Simulation summary

the aqueous oxidation of the Si-Si bond of SiH2-Si on an edge of a ten-atom cage cut from silicon and capped with H, as on a (100) face (a cluster model of silicon) by H2O2, 3 further explicit waters, etchant at 1 mol/L, multistep oxidation
functional: r²SCAN-D4/SMD//B3LYP-D4
remark: this method missed its lab check; a lower path may exist
overall free-energy barrier ΔG‡ (25 °C, largest climb from the reactants or any earlier minimum): 102.0 kJ/mol
log10(k_Eyring/s⁻¹) per bond at 25 °C with 1 mol/L etchant: -5.1